## CoRu (Pmma), dilute In impurity
r2SCAN results
In solution energy E$_{sol}$: 0.57 eV
solution energy of In at the solubility limit: 0.89 eV
In solute misfit volume ΔV: 6.2 Å^3

## FeB-type hafnium monoboride, dilute In impurity
r2SCAN results
In solution energy E$_{sol}$: 2.72 eV
solution energy of In at the solubility limit: 3.46 eV
In solute misfit volume ΔV: -0.1 Å^3

## Zr$_2$TiN (Immm), dilute In impurity
r2SCAN results
In solution energy E$_{sol}$: 1.38 eV
solution energy of In at the solubility limit: 2.56 eV
In solute misfit volume ΔV: -0.9 Å^3

## Nb$_5$B$_6$ (Cmmm), dilute In impurity
r2SCAN results
In solution energy E$_{sol}$: 3.01 eV
solution energy of In at the solubility limit: 3.01 eV
In solute misfit volume ΔV: 2.8 Å^3

## FeGe2 (I4/mcm), dilute In solute
r2SCAN results
In solution energy E$_{sol}$: 0.30 eV
solution energy of In at the solubility limit: 0.30 eV
In solute misfit volume ΔV: 7.4 Å^3

## Ti$_2$GeSi$_3$ (Pmmn), dilute In impurity
r2SCAN results
In solution energy E$_{sol}$: 1.07 eV
solution energy of In at the solubility limit: 1.07 eV
In solute misfit volume ΔV: 9.5 Å^3

## AlB2-type yttrium disilicide, dilute In impurity
PBEsol results
In solution energy E$_{sol}$: 0.70 eV
solution energy of In at the solubility limit: 0.70 eV
In solute misfit volume ΔV: 12.4 Å^3

## cementite-type tricobalt carbide, dilute In impurity
r2SCAN results
In solution energy E$_{sol}$: 1.83 eV
solution energy of In at the solubility limit: 1.84 eV
In solute misfit volume ΔV: 11.0 Å^3

## CaF2-type cobalt disilicide, dilute In impurity
r2SCAN results
In solution energy E$_{sol}$: 1.87 eV
solution energy of In at the solubility limit: 1.87 eV
In solute misfit volume ΔV: 10.6 Å^3
binding energy between a vacancy and a solute In atom: 0.91 eV

## PtSi$_2$ (Pnnm), dilute In impurity
r2SCAN results
In solution energy E$_{sol}$: 0.79 eV
solution energy of In at the solubility limit: 1.01 eV
In solute misfit volume ΔV: 9.2 Å^3